{"formula": "Al9Co3Sc2 (110)", "sg": "C2/c", "case": "spin-paired calculation", "xc": "r²SCAN", "E_surf [J/m^2]": 1.91}